At the DFT (r2SCAN) level, Au1 K1 Na2 O2 (Pnnm, #58) shows a vibrational free energy F_vib at T = 50 K of 41 meV/atom, a vibrational free energy F_vib at T = 100 K of 37 meV/atom, a vibrational free energy F_vib at T = 200 K of 19 meV/atom, a vibrational free energy F_vib at T = 298 K of -8 meV/atom, a vibrational free energy F_vib at T = 600 K of -132 meV/atom and a vibrational free energy F_vib at T = 1000 K of -355 meV/atom. According to r²SCAN with spin–orbit coupling, Mg1 Sb2 Se4 (C2/m, #12) (remark: The undoped crystal's own electrons and holes change the coefficient by 10 μV/K or more up to 10¹⁸ per cm³ at 900 K, and the second set's often at heavier doping and lower temperature too. Those values hang on the gap, and on giving electrons and holes the same relaxation time. r2SCAN usually makes a gap too narrow. HSE06 gives these bands a gap of 1.21 eV) has an intrinsic Seebeck coefficient at 600 K with DOS scattering of -677 μV/K and an intrinsic Seebeck coefficient at 900 K with DOS scattering of -454 μV/K.